Simulation summary

r²SCAN+rVV10 run on Am3I8Na [#166] finished: μ0M = 0.47 T, spin polarization of the density of states at the Fermi level = 100 %
hybrid DFT (HSE06) run on Ba3SrTa2O9 [P63/mmc] finished: computed minimum direct energy gap = 5.49 eV, computed Eg (with SOC) = 5.44 eV, computed direct gap Eg,dir with spin-orbit coupling included = 5.44 eV
DFT (r2SCAN) run on Ca5N6Si2 [#12] finished: electron effective mass along b = 0.40 m0, conduction-band effective mass 17° off the bc-plane normal = 2.0 m0, electron mass 17° off the c-axis = 14 m0
DFT (r2SCAN) run on CaIrP2Ru [#119] finished: DOS at EF with SOC = 0.29 per eV per atom, cohesive energy Ec including the spin-orbit interaction = 5.23 eV/atom
DFT (r2SCAN) run on In2TiZr3 [#65] finished: L* = 79, CIE 1976 a* coordinate = 2, yellowness (b*) = 6, CIE 1976 a,b chroma = 6
r²SCAN+U+rVV10 run on Cl8CsMnPb2 [#2] finished: formation energy from the elements = -1.50 eV/atom
DFT (r2SCAN) run on AuPd4Sb [#12] finished: average atomic basin volume of palladium from Bader analysis = 15.7 Å^3, average atomic basin volume of gold from Bader analysis = 17.6 Å^3, average atomic basin volume of antimony from Bader analysis = 17.1 Å^3
r²SCAN+rVV10 run on RbAgPaTe3 [Cmcm] finished: formation energy from the elements = -0.99 eV/atom